DFT results

Calculations on Pd2P3S (C2/c, no. 15) (wavelength: 630, thickness: 500, diameter: 5, bias: 0, gap: HSE06, bands: semilocal) with a photodiode's simulation (drift-diffusion, with HSE06's gap and AMSET on r2SCAN's bands) yield a quantum efficiency at 630 nm of 99 %.